Calculated properties

C26H26Cd2N4O10 [P-1]
functional: r2SCAN+rVV10
electron occupation of the 2p subshell per nitrogen atom: 3.5
occupied N 2p band center relative to the valence band maximum: -4.68 eV
electron occupation of the 1s subshell per hydrogen atom: 0.6
occupied H 1s band center relative to the valence band maximum: -5.75 eV
electron occupation of the 4d subshell per cadmium atom: 10
occupied Cd 4d band center relative to the valence band maximum: -6.18 eV

GaOF [Pmmn]
functional: r2SCAN+rVV10
electron occupation of the 2p subshell per fluorine atom: 5.5
occupied F 2p band center relative to the valence band maximum: -3.63 eV

CaLa2MoO6 [P21/c]
functional: r2SCAN+U
electron occupation of the 5d subshell per lanthanum atom: 1.2
occupied La 5d band center relative to the valence band maximum: -3.79 eV
electron occupation of the 4f subshell per lanthanum atom: 0.2
occupied La 4f band center relative to the valence band maximum: -2.89 eV
electron occupation of the 4d subshell per molybdenum atom: 3.7
occupied Mo 4d band center relative to the valence band maximum: -3.71 eV

TcC3O3Cl [I-43m]
functional: r2SCAN+rVV10
electron occupation of the 3p subshell per chlorine atom: 5.4
occupied Cl 3p band center relative to the valence band maximum: -3.22 eV

ScPt2B [P6222]
functional: DFT-r2SCAN
electron occupation of the 3d subshell per scandium atom: 1.7
centre of gravity of the occupied Sc 3d states with respect to the Fermi energy: -2.54 eV
electron occupation of the 5d subshell per platinum atom: 8.9
centre of gravity of the occupied Pt 5d states with respect to the Fermi energy: -4.06 eV
electron occupation of the 2p subshell per boron atom: 2.7
centre of gravity of the occupied B 2p states with respect to the Fermi energy: -4.83 eV

InGaSnO5 [P2/m]
functional: DFT-r2SCAN
electron occupation of the 5s subshell per indium atom: 0.5
occupied In 5s band center relative to the valence band maximum: -4.62 eV
electron occupation of the 5p subshell per indium atom: 0.7
occupied In 5p band center relative to the valence band maximum: -2.80 eV
electron occupation of the 4s subshell per gallium atom: 0.5
occupied Ga 4s band center relative to the valence band maximum: -5.61 eV

Ca2AlSi2 [P4/mbm]
functional: DFT-r2SCAN
electron occupation of the 3p subshell per aluminum atom: 2.5
centre of gravity of the occupied Al 3p states with respect to the Fermi energy: -2.77 eV
electron occupation of the 3p subshell per silicon atom: 3.5
centre of gravity of the occupied Si 3p states with respect to the Fermi energy: -2.55 eV

VPd9Zn2 [P4/mmm]
functional: DFT-r2SCAN
electron occupation of the 3d subshell per vanadium atom: 3.7
centre of gravity of the occupied V 3d states with respect to the Fermi energy: -2.16 eV
electron occupation of the 4d subshell per palladium atom: 9.4
centre of gravity of the occupied Pd 4d states with respect to the Fermi energy: -2.78 eV
electron occupation of the 3d subshell per zinc atom: 10
centre of gravity of the occupied Zn 3d states with respect to the Fermi energy: -6.93 eV

Li2CeSnS4 [P2/m]
functional: DFT-r2SCAN
electron occupation of the 5d subshell per cerium atom: 1.9
electron occupation of the 4f subshell per cerium atom: 1.1
centre of gravity of the occupied Ce 4f states with respect to the Fermi energy: -0.64 eV
electron occupation of the 5s subshell per tin atom: 1.6
centre of gravity of the occupied Sn 5s states with respect to the Fermi energy: -5.88 eV
electron occupation of the 5p subshell per tin atom: 1.7

MnScInTe3 [P21/m]
functional: r2SCAN+rVV10
electron occupation of the 5p subshell per indium atom: 1.1
electron occupation of the 5s subshell per tellurium atom: 1.8
occupied Te 5s band center relative to the valence band maximum: -11.45 eV
electron occupation of the 5p subshell per tellurium atom: 4.6
occupied Te 5p band center relative to the valence band maximum: -2.96 eV

Nb5Al3B [P63/mcm]
functional: DFT-r2SCAN
electron occupation of the 4d subshell per niobium atom: 4.2
centre of gravity of the occupied Nb 4d states with respect to the Fermi energy: -2.14 eV
electron occupation of the 3p subshell per aluminum atom: 2.2
centre of gravity of the occupied Al 3p states with respect to the Fermi energy: -2.36 eV
electron occupation of the 2p subshell per boron atom: 2.3
centre of gravity of the occupied B 2p states with respect to the Fermi energy: -3.15 eV

Ti3Pd4Sb4 [I-42m]
functional: DFT-r2SCAN
electron occupation of the 3d subshell per titanium atom: 2.8
occupied Ti 3d band center relative to the valence band maximum: -1.79 eV
electron occupation of the 4d subshell per palladium atom: 9.2
occupied Pd 4d band center relative to the valence band maximum: -3.93 eV
electron occupation of the 5s subshell per antimony atom: 1.6
occupied Sb 5s band center relative to the valence band maximum: -9.64 eV

Rb4NaZn3F12 [Im-3m]
functional: DFT-r2SCAN
electron occupation of the 4p subshell per rubidium atom: 6.0
centre of gravity of the occupied Rb 4p states with respect to the Fermi energy: -7.32 eV
electron occupation of the 3d subshell per zinc atom: 9.8
centre of gravity of the occupied Zn 3d states with respect to the Fermi energy: -3.86 eV
electron occupation of the 2p subshell per fluorine atom: 5.8
centre of gravity of the occupied F 2p states with respect to the Fermi energy: -2.01 eV

Mg5NiPd6 [Immm]
functional: DFT-r2SCAN
electron occupation of the 3d subshell per nickel atom: 8.9
centre of gravity of the occupied Ni 3d states with respect to the Fermi energy: -1.32 eV
electron occupation of the 4d subshell per palladium atom: 9.6
centre of gravity of the occupied Pd 4d states with respect to the Fermi energy: -3.28 eV

K2TlYO4 [P2/m]
functional: DFT-r2SCAN
electron occupation of the 4d subshell per yttrium atom: 1.2
occupied Y 4d band center relative to the valence band maximum: -1.86 eV
electron occupation of the 2p subshell per oxygen atom: 5.0
occupied O 2p band center relative to the valence band maximum: -1.20 eV

Sr2Ca3Si4 [P21/c]
functional: DFT-r2SCAN
electron occupation of the 3p subshell per silicon atom: 3.8
centre of gravity of the occupied Si 3p states with respect to the Fermi energy: -1.62 eV

Cs3PSe4 [Pnma]
functional: r2SCAN+rVV10
electron occupation of the 5p subshell per cesium atom: 6.0
occupied Cs 5p band center relative to the valence band maximum: -7.89 eV
electron occupation of the 3p subshell per phosphorus atom: 2.9
electron occupation of the 4p subshell per selenium atom: 4.8
occupied Se 4p band center relative to the valence band maximum: -1.36 eV

anilite (Cu7S4)
functional: DFT-r2SCAN
electron occupation of the 3d subshell per copper atom: 9.7
centre of gravity of the occupied Cu 3d states with respect to the Fermi energy: -2.44 eV
electron occupation of the 3p subshell per sulfur atom: 5.0
centre of gravity of the occupied S 3p states with respect to the Fermi energy: -4.55 eV

Sr2MgPt7P3 [I-4m2]
functional: DFT-r2SCAN
electron occupation of the 5d subshell per platinum atom: 9.0
centre of gravity of the occupied Pt 5d states with respect to the Fermi energy: -3.56 eV
electron occupation of the 3p subshell per phosphorus atom: 3.8
centre of gravity of the occupied P 3p states with respect to the Fermi energy: -4.64 eV

Ca2LaGa4 [Immm]
functional: DFT-r2SCAN
electron occupation of the 4p subshell per gallium atom: 2.6
centre of gravity of the occupied Ga 4p states with respect to the Fermi energy: -1.85 eV

AgAuZnGa [F-43m]
functional: DFT-r2SCAN
electron occupation of the 4d subshell per silver atom: 9.8
centre of gravity of the occupied Ag 4d states with respect to the Fermi energy: -5.68 eV
electron occupation of the 5d subshell per gold atom: 9.7
centre of gravity of the occupied Au 5d states with respect to the Fermi energy: -5.44 eV
electron occupation of the 3d subshell per zinc atom: 10
centre of gravity of the occupied Zn 3d states with respect to the Fermi energy: -8.12 eV

C6H12PN3S [R3m]
functional: r2SCAN+rVV10
electron occupation of the 2p subshell per carbon atom: 2.9
occupied C 2p band center relative to the valence band maximum: -6.08 eV
electron occupation of the 1s subshell per hydrogen atom: 0.7
occupied H 1s band center relative to the valence band maximum: -6.02 eV
electron occupation of the 3p subshell per phosphorus atom: 2.2
occupied P 3p band center relative to the valence band maximum: -5.11 eV

Nd3MnBi5 [P63/mcm]
functional: r2SCAN+rVV10
electron occupation of the 5d subshell per neodymium atom: 2.2
electron occupation of the 3d subshell per manganese atom: 5.5
centre of gravity of the occupied Mn 3d states with respect to the Fermi energy: -3.48 eV
electron occupation of the 6s subshell per bismuth atom: 1.7
centre of gravity of the occupied Bi 6s states with respect to the Fermi energy: -10.88 eV
electron occupation of the 6p subshell per bismuth atom: 3.5

Au2CuGa [P4/mmm]
functional: DFT-r2SCAN
electron occupation of the 4p subshell per gallium atom: 2.5
centre of gravity of the occupied Ga 4p states with respect to the Fermi energy: -4.52 eV